[optB88-vdW//rev-vdW-DF2] reaction Mo((CH3)3CN)(N(CH3)2)2* → Mo((CH3)3CN)(N(CH3)2)* + N(CH3)2* on Mo(321) (remark: the same calculation in rev-vdW-DF2 missed its lab check): activation barrier from the adsorbed reactant = 0.31 eV
[rev-vdW-DF2] CNC(CH₃)NC* → CH₃CNC* + CN* on Ru(10-15) (remark: this method missed its lab check): activation barrier from the adsorbed reactant = 0.61 eV